Nb on In's site in amorphous InGaZnO4 (mean over sites) was studied in r2SCAN (remark: the same calculation in HSE06 failed its lab check; a learned potential made the glass; only 1 of 6 sites gave a value), where its transition level above valence band (+2/0) equals 1.91 eV. Interstitial oxygen in amorphous Ti₃₃.₃₃O₆₆.₆₇ (mean over sites) was studied in HSE06 (remark: this method failed its lab check; a learned potential made the glass), where its transition level above valence band (+1/0) equals 1.77 eV, its transition level below conduction band (+1/0) equals 2.47 eV, its transition level above valence band (0/-1) equals 2.74 eV, its transition level below conduction band (0/-1) equals 1.50 eV, its transition level above valence band (-1/-2) equals 1.69 eV and its transition level below conduction band (-1/-2) equals 2.55 eV.